Simulation summary

| Compound | Space group | System | Functional | Remark | Result |
|---|---|---|---|---|---|
| thallium bromide (110) [Pm-3m]/tin dioxide (110) [P4_2/mnm] interface | - | - | r2SCAN+rVV10 with HSE06 band edges | - | valence offset (film less substrate) 1.77 eV; conduction offset (film less substrate) 0.766 eV |
| AuZn (100) [Pm-3m] on a copper antimony disulfide (001) [Pnma] substrate | - | - | r2SCAN+rVV10 | this method failed a lab check: work of separation | work of separation 1.07 J/m² |
| PtTc on amorphous Al2O3 | - | - | DFT (r2SCAN) | a learned potential made the glass; this method failed a lab check: effective work function on HfO₂ | effective work function 4.95 eV |
| aluminum (111) [Fm-3m] on a magnesium ditelluride (100) [Pa-3] substrate, coincidence cell 2 | - | - | r2SCAN+rVV10 | this method failed a lab check: work of separation | work of separation 0.754 J/m² |
| CaEuAgSi3 | Fmmm | - | DFT (r2SCAN) | - | density 4.87 g/cm³; energy above competing phases -10 meV/atom; cohesive energy 4.09 eV/atom; states at Fermi level 0.32 per eV per atom |
| Zr3Zn3N | Fd-3m | - | DFT (r2SCAN) | - | calculated band gap 0.00 eV |
| Na2PtO2 (001) [Immm]/barium titanate (110) [P4mm] interface | - | - | r2SCAN+rVV10 with HSE06 band edges | - | valence offset (film less substrate) 1.97 eV; conduction offset (film less substrate) 1.87 eV |
| Nb3Au (111) [Pm-3n] on a strontium disulfide (100) [I4/mcm] substrate | - | - | r2SCAN+rVV10 | this method failed a lab check: work of separation | work of separation 3.49 J/m² |
| MoSeTe/MoSSe vdW heterojunction | - | - | r2SCAN+rVV10 with HSE06 band edges | this method failed a lab check: barrier for holes | hole barrier from the lower sheet into the upper -0.543 eV |
| scheelite CaWO4 | - | (001)-oriented surface | DFT (r2SCAN) | - | ionization energy 7.87 eV |
| Sr2LaSi4 | Immm | - | r2SCAN+rVV10 | - | work of adhesion to sapphire(0001) by r2SCAN+rVV10 1.74 J/m² |
| tin selenide/tungsten disulfide vdW heterojunction | - | - | r2SCAN+rVV10 with HSE06 band edges | this method failed a lab check: barrier for holes | hole barrier from the lower sheet into the upper -1.08 eV |
| I4/mmm La2O2Te(101) on P42/mnm SnO2(110) | - | - | r2SCAN+rVV10 | - | work of separation 0.985 J/m²; shortest distance across 2.41 Å; interface dipole -2.51 eV |
| La3TaO7 (100) [Cmcm] on a strontium bismuth tantalate (100) [Cmc2_1] substrate | - | - | r2SCAN+rVV10 | - | work of separation 1.29 J/m²; shortest distance across 2.04 Å; interface dipole -1.37 eV |
| Bi(0001) on Al2O3(11−20) (corundum structure) | - | - | r2SCAN+rVV10 | - | spacing 2.58 Å |
| film of Si0.8B0.2O1.38N0.35 on gallium nitride | - | - | dielectric-dependent PBE0 | a learned potential made the glass | calculated insulator gap 8.28 eV |
| gallium phosphide (111)B [F-43m]/antimony telluride (0001) [R-3m] interface, coincidence cell 2 | - | - | r2SCAN+rVV10 with HSE06 band edges | - | valence offset (film less substrate) 0.258 eV; conduction offset (film less substrate) 2.26 eV |
| copper (111) [Fm-3m] on a barium zirconate (100) [Pm-3m] substrate | - | - | r2SCAN+rVV10 | - | shortest distance across 2.19 Å; interface dipole 1.76 eV |
| Ti3AlN (100) [Pm-3m]/magnesium aluminate (100) [Fd-3m] interface | - | - | r2SCAN+rVV10 with HSE06 band edges | this method failed a lab check: a barrier's change between two metals on one substrate | electron barrier 2.70 eV; hole barrier 4.57 eV |
| palladium monosilicide/cadmium selenide (10-10) interface | - | - | DFT (r2SCAN) | - | interface energy 0.739 J/m² |
| lithium (111) [Im-3m] on an aluminum (111) [Fm-3m] substrate, coincidence cell 3 | - | - | r2SCAN+rVV10 | - | work of separation 1.55 J/m²; shortest distance across 2.64 Å; contact potential -1.21 eV |
| P63/mmc K3As(10-10) on Fd-3m ZnGa2O4(111) | - | - | r2SCAN+rVV10 | - | work of separation 2.20 J/m²; shortest distance across 2.28 Å; interface dipole -0.624 eV |
| SrFI/BiClTe vdW heterojunction | - | - | r2SCAN+rVV10 with HSE06 band edges | this method failed a lab check: barrier for holes | hole barrier from the lower sheet into the upper 1.27 eV |
| scandium monoselenide (100) [Fm-3m]/gallium nitride (110) [F-43m] interface | - | - | r2SCAN+rVV10 with HSE06 band edges | this method failed a lab check: a barrier's change between two metals on one substrate | electron barrier 0.738 eV; hole barrier 2.27 eV |